Calculated properties

Formula & Symmetry & Case & Method & Remark & Result \\
\hline
PtCuNi & F-43m & - & DFT-PBEsol & - & a 5.543 Å \\
Al2 As1 In1 P2 & P3m1, No. 156 & V$_{Al}$[0] (next to 1 As and 3 P), supercell size: 24 atoms & vdW-DF2 & doubtful: the moment doesn't fit the electron count, so bands are partly filled on this k-mesh & calculated max. energy gap near E$_{F}$ 1.456 eV; calculated E$_{LUMO}$ − E$_{HOMO}$ 0.000 eV \\
scandium indium nitride ScInN$_{2}$ & P4/mmm, No. 123 & - & DFT-PBE & - & a 3.252 Å; lattice parameter c 4.655 Å; D$_{calc}$ 6.334 g/cm3; average nearest-neighbor distance 2.299 Å; smallest interatomic separation 2.299 Å \\
vanadium tin sulfide VSnS$_{4}$ & C2/m, No. 12 & - & r2SCAN+rVV10 & - & electronic DOS in a window of about ±0.2 eV centered on the Fermi energy 0.469 states/eV per atom; spin polarization near the Fermi level 74.85 %; largest single-site spin moment (m$_{max}$) 1.226 Bohr magnetons \\
L10 PdNi(110) surface & - & d$_{slab}$ = 11.3 Å & r2SCAN+rVV10 & doubtful: it includes the strain energy of another functional's geometry & surface energy γ 2.25 J/m^2 \\
intermetallic PtCuAl$_{4}$ & I422, No. 97 & Ga$_{Al}$, 1 in every 16 substituted & DFT-PBE & - & electronic DOS in a window of about ±0.4 eV centered on the Fermi energy 0.372 states/eV per atom \\
intermetallic TaW(100) surface & Cmmm, No. 65 & d$_{slab}$ = 9.6 Å & DFT-r2SCAN & - & average nearest-neighbor distance 2.703 Å; separation of the film's two opposite outermost atomic planes 7.933 Å; smallest interatomic separation 2.640 Å \\
intermetallic Ni$_{3}$Cu$_{3}$Sn$_{2}$ & P$\bar{6}$m2, No. 187 & Ag$_{Cu}$, 11.1% Ag doping & DFT-PBEsol & - & a 5.362 Å; lattice parameter c 4.253 Å; average distance from the dopant site to its 12 nearest neighbors 2.701 Å; relative change in volume per atom 1.865 % \\
hafnium titanium nitride HfTi$_{5}$N$_{6}$ & P$\bar{1}$, No. 2 & C$_{N}$ (next to 2 Hf and 4 Ti), 1 in every 12 substituted & MACE-MPA-0 (machine-learned potential) & - & substitution energy E$_{sub}$ 1.51 eV \\
L1₁-ordered PtCu(11$\bar{2}$0) surface & - & d$_{slab}$ = 4.1 Å & DFT-PBE & - & surface energy γ 1.93 J/m^2 \\
14H-cadmium diiodide & - & sheet, 3L & PBE+D3(BJ) & - & electron affinity (EA) 3.92 eV \\
platinum digermanide(010) surface & Pnnm, No. 58 & d$_{slab}$ = 6.2 Å & DFT-PBEsol & - & surface energy γ 1.23 J/m^2 \\